Simulation summary

decomposition of surface-bound CH₃CHC(O)CHCHCHCH to surface-bound CH₃CHC(O)CHCHCHC and hydrogen adatom on Rh(111) / harmonic transition-state theory on optB88-vdW//rev-vdW-DF2 (remark: the same calculation in rev-vdW-DF2 missed its lab check on barriers) / log10 of the forward rate constant in s⁻¹ (200 °C) 9.5 / log10 of the forward rate constant in s⁻¹ (300 °C) 10.2 / log10 of the forward rate constant in s⁻¹ (400 °C) 10.7 / log10 of the backward rate constant in s⁻¹ (300 °C, per site at unit coverages) 8.7
MoCl₄* + H* → MoCl₃* + HCl* on Mo(110) predosed to 5.3 H per nm², 1.12 nm² cell / harmonic transition-state theory on RPBE//rev-vdW-DF2 (remark: it may split as it lands; no saddle, and the path may rise further; may be too fast, as any rise to the separated fragments isn't counted) / log10 of the forward rate constant in s⁻¹ (200 °C, per site at unit coverages) -11.3 / log10 of the forward rate constant in s⁻¹ (300 °C, per site at unit coverages) -6.7 / log10 of the forward rate constant in s⁻¹ (400 °C, per site at unit coverages) -3.5
Ti(CH₃)Cl₂* → Ti(CH₃)Cl* + Cl* on the Si-terminated C54-TiSi₂(111) surface / harmonic transition-state theory on RPBE//rev-vdW-DF2 (remark: a pose that displaces a surface atom is lower) / log10 of the forward rate constant in s⁻¹ (200 °C) 11.1 / log10 of the forward rate constant in s⁻¹ (300 °C) 11.5 / log10 of the forward rate constant in s⁻¹ (400 °C) 11.7
ScI₃* + H* → ScI₂* + HI* on Al₃Sc(111) (Al/Sc termination) / harmonic transition-state theory on optB88-vdW//rev-vdW-DF2 (remark: the same calculation in rev-vdW-DF2 missed its lab check on barriers; no saddle, and the path may rise further) / log10 of the forward rate constant in s⁻¹ (200 °C, per site at unit coverages) -13.0 / log10 of the forward rate constant in s⁻¹ (300 °C, per site at unit coverages) -8.2 / log10 of the forward rate constant in s⁻¹ (400 °C, per site at unit coverages) -4.8
surface reaction SiClI₂* → SiI₂* + Cl* on the Ni-terminated δ-Ni₂Si(100) surface (axes b < a < c) / harmonic transition-state theory on RPBE//rev-vdW-DF2 (remark: a bond is so stretched that an adsorbate may be little more than its pieces; the barrier may be far too high, as the path may not begin at the reactant's lowest pose) / log10 of the forward rate constant in s⁻¹ (200 °C) 7.3 / log10 of the forward rate constant in s⁻¹ (300 °C) 8.2 / log10 of the forward rate constant in s⁻¹ (400 °C) 8.9 / log10 of the backward rate constant in s⁻¹ (300 °C, per site at unit coverages) 8.2
CHNH₂* dissociation to CHNH* + H* on the NiAl(110) surface exposing both Al and Ni / harmonic transition-state theory on RPBE//rev-vdW-DF2 / log10 of the forward rate constant in s⁻¹ (200 °C) 3.8 / log10 of the forward rate constant in s⁻¹ (300 °C) 5.5 / log10 of the forward rate constant in s⁻¹ (400 °C) 6.7 / log10 of the backward rate constant in s⁻¹ (300 °C, per site at unit coverages) 2.8
the reaction CH3CH* + O* → CH2CH* + OH* on Ir(211) / harmonic transition-state theory on optB88-vdW//rev-vdW-DF2 (remark: the same calculation in rev-vdW-DF2 missed its lab check on barriers) / log10 of the forward rate constant in s⁻¹ (200 °C, per site at unit coverages) -4.0 / log10 of the forward rate constant in s⁻¹ (300 °C, per site at unit coverages) -1.1 / log10 of the forward rate constant in s⁻¹ (400 °C, per site at unit coverages) 1.0 / log10 of the backward rate constant in s⁻¹ (300 °C, per site at unit coverages) -2.4
*Al(N(CH₃)₂)3Cl → *Al(N(CH₃)₂)3 + *Cl on IrAl(110) (Al/Ir termination) / harmonic transition-state theory on optB88-vdW//rev-vdW-DF2 (remark: the same calculation in rev-vdW-DF2 missed its lab check on barriers) / log10 of the forward rate constant in s⁻¹ (200 °C) 0.0 / log10 of the forward rate constant in s⁻¹ (300 °C) 2.4 / log10 of the forward rate constant in s⁻¹ (400 °C) 4.0 / log10 of the backward rate constant in s⁻¹ (300 °C, per site at unit coverages) -1.1